We ran r²SCAN+rVV10 with HSE06 band edges on Pna21 ZnGeN2(010) on Pnma Ca2GeO4(010) and found that its valence offset (film less substrate) is 1.34 eV and its conduction offset (film less substrate) is -0.849 eV.
We ran r²SCAN+rVV10 with HSE06 band edges on Pnma Ca2Si(011) on P21/c Sr2B2O5(001) and found that its valence offset (film less substrate) is 4.96 eV and its conduction offset (film less substrate) is -0.527 eV.